## Ge3 Pd3 Si1 Zr1 (Pm), neutral missing zirconium atom (v_Zr), supercell of 32 atoms
DFT-r2SCAN results
density of states within about 0.4 eV of the Fermi energy: 0.441 states/eV per atom

## Pd2 Sc1 Zn3 (P6/mmm), platinum replacing palladium (Pt_Pd), 25% Pt doping
vdW-DF3-opt2 results
density of states within about 0.4 eV of the Fermi energy: 0.536 states/eV per atom

## Ga1 Hf2 Mn3 (R-3m), zirconium replacing hafnium (Zr_Hf), sublattice concentration 1/8
DFT-r2SCAN results
density of states within about 0.4 eV of the Fermi energy: 0.940 states/eV per atom

## C2 Sb1 Sc3 (P63/mmc), niobium replacing scandium (Nb_Sc) (3-fold site), sublattice concentration 1/18
DFT-r2SCAN results
remark: doubtful: the cells may differ in a second way, such as a distortion that only some of them made, so their differences needn't come from the stated change
density of states within about 0.4 eV of the Fermi energy: 0.320 states/eV per atom

## Si7 Sn3 (Imm2), nitrogen replacing silicon (N_Si) (site 1 of 7), sublattice concentration 1/21
DFT-r2SCAN results
density of states within about 0.4 eV of the Fermi energy: 0.148 states/eV per atom

## LaIrGe (P63/mmc), neutral Ge vacancy, 24-atom cell
DFT-PBEsol results
density of states within about 0.4 eV of the Fermi energy: 0.782 states/eV per atom

## As1 Co2 Fe2 P3 Pd4 (Fmm2)
DFT-HSE06 results
density of states within about 0.4 eV of the Fermi energy: 0.351 states/eV per atom

## Mg8LaAg4 (I4/mmm)
DFT-PBEsol results
density of states within about 0.4 eV of the Fermi energy: 0.522 states/eV per atom

## rock-salt zirconium carbide (Fm-3m), cerium replacing zirconium (Ce_Zr), sublattice concentration 1/16
optB88-vdW results
density of states within about 0.4 eV of the Fermi energy: 0.186 states/eV per atom

## N8 Nb3 Ta1 Zr4 (Amm2), neutral missing nitrogen atom (v_N) (next to 1 Nb, 1 Ta and 4 Zr), supercell of 32 atoms
DFT-PBEsol results
density of states within about 0.4 eV of the Fermi energy: 0.392 states/eV per atom

## Al6 Ba2 Cu1 Pd1 (R-3m), lanthanum replacing barium (La_Ba), sublattice concentration 1/8
DFT-r2SCAN results
density of states within about 0.4 eV of the Fermi energy: 0.297 states/eV per atom

## Co5 Pt1 Ta1 Ti1 (Pmm2)
r2SCAN+SOC results
density of states within about 0.4 eV of the Fermi energy: 0.811 states/eV per atom

## Ca2 Pd3 Pt1 Si4 (P-4m2), neutral platinum-on-silicon antisite (Pt_Si) (site 1 of 3), supercell of 40 atoms
DFT-r2SCAN results
density of states within about 0.4 eV of the Fermi energy: 0.444 states/eV per atom

## Co3NiSi4 (P4/mmm)
LAK results
density of states within about 0.4 eV of the Fermi energy: 0.348 states/eV per atom
electron spin polarization in an energy window around E_F: -39.46 %
largest single-site spin moment (m_max): 1.125 Bohr magnetons

## Cu6 Pd2 Sn3 (C2/m)
DFT-r2SCAN results
density of states within about 0.4 eV of the Fermi energy: 0.282 states/eV per atom
ΔH_mix relative to Pd8Sn3 (C2/m) and Cu8Sn3 (C2/m): -36.89 meV per atom

## SrMg6Ga2 (P4/mmm)
BEEF-vdW results
density of states within about 0.4 eV of the Fermi energy: 0.397 states/eV per atom